{"compound": "HgMg2SeSTe", "space_group": "Cm", "method": "r2SCAN+D3(BJ)", "remark": "doubtful: it includes the strain energy of another functional's geometry", "energy of mixing ΔE_mix (reference states: HgMg2Se2Te and HgMg2S2Te, both in space group P3m1) [meV atom⁻¹]": -1.595}
{"compound": "Hg3Mg6SeS5Te3", "space_group": "P31m", "method": "WC", "remark": "doubtful: it includes the strain energy of another functional's geometry", "energy of mixing ΔE_mix (reference states: HgMg2Se2Te and HgMg2S2Te, both in space group P3m1) [meV atom⁻¹]": 0.723}